Simulation summary

Si-doped antipolar orthorhombic Pbca HfO2 with 6.25% of the cation sites occupied by Si, Hf30Si2O64 SQS supercell, one configuration, matched to the polar phase's (001) plane at -1% biaxial strain, own lowest-energy orientation by HSE06 on r2SCAN+rVV10 geometries (remark: not checked against measurements) => theoretical energy band gap (counting any defect levels) 5.54 eV
free-standing (100) slab of polar orthorhombic (Pca21) ZrO2 with 8 cation layers, polar direction c, at the film's own equilibrium in-plane lattice, areas of the bulk-truncated cell, no surface passivation by r2SCAN+rVV10 (remark: not checked against measurements; the film left that phase as it relaxed, and what it became depends on the search) => lower principal in-plane strain from the bulk's lattice (positive if tensile) -5.31 %, higher principal in-plane strain from the bulk's lattice (positive if tensile) 6.81 %, energy gained by relaxing the in-plane lattice 67.4 meV per cation